Calculated properties

the fragmentation of surface-bound Mo(NH)(OH)Cl2 into surface-bound Mo(OH)Cl2 and NH on the (001) face of beta-Mo2N terminated by molybdenum and nitrogen was studied in harmonic transition-state theory on rev-vdW-DF2 (remark: this method missed its lab check on barriers), where its log₁₀(k_−1/s⁻¹), reverse step, per site with θ = 1 for each reacting adsorbate, T = 300 °C equals 3.8.
Within HSE06 on r²SCAN geometries, an In atom (neighbours O at 2.07, 2.11, 2.12, 2.20 and 2.37 Å; nearest metal Zn at 3.02 Å; 2.43 Å from the defect) at an O vacancy (charge +1; the missing O was bonded to 4 In; nearest metals In at 1.9 Å, In at 2.2 Å, In at 2.3 Å, In at 2.4 Å and Ga at 3.4 Å) in amorphous In-Ga-Zn oxide (In:Ga:Zn = 3:1:2) (remark: a learned potential made the glass; it may ionize in a larger cell) is found to have a s-like net spin within the atom's PAW radius of 0.012 electrons, a spin-up minus spin-down p occupancy of the atom's PAW sphere of 0.006 electrons and a d-orbital spin population in the atom's PAW sphere of 0.004 electrons.